Computed values

- In₃Rh₄La₂(100) slab in No. 64: DFT (r2SCAN) surface energy per unit area 1.21 J/m2